Simulation summary

| Formula | Case | Functional | Remark | log10 of the rate constant of the forward reaction in s⁻¹ at 200 °C | log10 of the rate constant of the forward reaction in s⁻¹ at 300 °C | log10 of the rate constant of the forward reaction in s⁻¹ at 400 °C |
|---|---|---|---|---|---|---|
| elementary step SiH$_3$N(CH$_3$)$_2$* → SiH$_2$N(CH$_3$)$_2$* + H* on the Si termination of tetragonal WSi$_2$(112) at 14.5 nm⁻² F precoverage | A = 1.24 nm² | harmonic transition-state theory on rev-vdW-DF2 | this method missed its lab check on clean surfaces' barriers; the surface itself rearranges; the layer rearranges into a higher form than its reference, and a lower one may exist; the layer has a lower arrangement that the search missed; may include a further rebuilding of the surface; may be too fast, as any rise to the separated fragments isn't counted | 3.1 | 4.8 | 6.0 |